DFT results

DFT (r2SCAN) predicts that Ba₂InGaO₅ in Imma, orthorhombic has an elastic constant (C11) of 208 GPa, an elastic constant (C12) of 59.5 GPa, an elastic constant (C13) of 70.9 GPa, an elastic constant (C22) of 158 GPa, an elastic constant (C23) of 87.2 GPa and an elastic constant (C33) of 204 GPa.
DFT (r2SCAN) predicts that Ti5InSb2 in I4/mcm has an elastic constant (C11) of 229 GPa, an elastic constant (C12) of 98.6 GPa, an elastic constant (C13) of 56.4 GPa, an elastic constant (C33) of 213 GPa, an elastic constant (C44) of 50.7 GPa and an elastic constant (C66) of 81.7 GPa.
DFT (r2SCAN) predicts that Zr₂ON₂ in P1, triclinic has an elastic constant (C11) of 356 GPa, an elastic constant (C12) of 145 GPa, an elastic constant (C13) of 143 GPa, an elastic constant (C22) of 345 GPa, an elastic constant (C23) of 144 GPa and an elastic constant (C33) of 342 GPa.
DFT (r2SCAN) predicts that CuAl₄ in I4/m, tetragonal has an elastic constant (C11) of 179 GPa, an elastic constant (C12) of 51.1 GPa, an elastic constant (C13) of 77.7 GPa, an elastic constant (C33) of 157 GPa, an elastic constant (C44) of 42.7 GPa and an elastic constant (C66) of 47.1 GPa.